- ScAgZn2 (Fm-3m), (110) surface, 13.5 Å film: hybrid DFT (HSE06) electron work function 3.91 eV
- intermetallic WPt₂Ni₂ (No. 12): BEEF-vdW electronic DOS in a window of about ±0.2 eV centered on the Fermi energy 0.771 states/eV per atom
- LiFeAl2O6 (C2/m): hybrid DFT (HSE06) (remark: not the ground state) magnetic moment 0.30 μB per atom
- Cd₂Hg₂S₃Se (No. 6): DFT (r2SCAN) formation energy from the elements -0.49 eV/atom
- UMoC₂ (uranium molybdenum carbide) (No. 62), (100)-oriented surface, 11.2 Å thick film: hybrid DFT (HSE06) (remark: doubtful: it includes the strain energy of another functional's geometry) surface formation energy 3.63 J/m2
- Li2B2S5 (Cmcm), Ge substituting for B, 1 in 8: r²SCANh theoretical widest DOS gap near the Fermi level EF 1.437 eV, theoretical energy of the lowest unoccupied state relative to the highest occupied state 1.437 eV, net μ_spin per cell 1 μ_B, largest on-site spin moment 0.259 μ_B
- AgMnSe₂ (silver manganese selenide) (No. 164), (101̄0)-oriented surface, 13.0 Å thick film: DFT (r2SCAN) electronic DOS in a window of about ±0.2 eV centered on the Fermi energy 0.317 states/eV per atom, spin polarization P close to the Fermi level 98.43 %, largest on-site spin moment 4.163 μ_B
- TiTaNi₂Si₂ (titanium tantalum nickel silicide) (No. 38), (010)-oriented surface, 7.9 Å thick film: DFT (LDA) (remark: doubtful: it includes the strain energy of another functional's geometry) surface formation energy 2.32 J/m2
- SrMg₅TeSe₅ (No. 1): DFT (r2SCAN) orientationally averaged effective hole mass (harmonic average) 0.468 m_0, E_mix (ref. SrMg₅Te₆ and SrMg₅Se₆, both C2/m) 16.69 meV/atom
- KNaNb₂O₆ (potassium sodium niobium oxide) (No. 6), Li_K defect, 1 out of 4: hybrid DFT (HSE06) theoretical widest DOS gap near the Fermi level EF 3.129 eV, theoretical energy of the lowest unoccupied state relative to the highest occupied state 3.129 eV
- MgCd3Se2Te2 (P3m1): HSEsol theoretical widest DOS gap near the Fermi level EF 1.117 eV, theoretical energy of the lowest unoccupied state relative to the highest occupied state 1.117 eV
- intermetallic CaYAgCu (No. 216), Ag_Ca× defect, 32-atom supercell, elemental reference states: DFT (PBEsol) energy of formation 0.57 eV